## NiO2Se [#1]
r2SCAN+U results
m_e* (DOS): 7.5 m_e
N_c at 300 K: 5.2e+20 cm^-3
splitting between the lowest CB and the next like-spin CB: 0.21 eV
valence-band hole effective mass: 5.7 m_e
m_h* (DOS): 10 m_e
valence band effective density of states N_v at 300 K: 8.2e+20 cm^-3

## InHf3F15 [R-3c]
r2SCAN results
number of 5s electrons per indium atom in filled states: 0.4
centre of gravity of the occupied In 5s states with respect to the top of the valence band: -4.45 eV
number of 5p electrons per indium atom in filled states: 0.5
centre of gravity of the occupied In 5p states with respect to the top of the valence band: -2.63 eV
number of 5d electrons per hafnium atom in filled states: 1.4
centre of gravity of the occupied Hf 5d states with respect to the top of the valence band: -3.25 eV

## As3YZr2 [#71]
r2SCAN results
Y-site V_zz: -2.51 ×10²¹ V/m²
quadrupole asymmetry parameter for yttrium: 0.35
Zr-site V_zz: 1.57 ×10²¹ V/m²
quadrupole asymmetry parameter for zirconium: 0.52
Zr quadrupolar coupling constant C_Q (absolute value): 6.66 MHz
highest ν_NQR(Zr): 1.91 MHz

## C4Nb5Zr [#12]
r2SCAN results
CIELAB lightness L*: 76
a* value: 1
b* (CIELAB color): 4
CIE 1976 a,b chroma: 4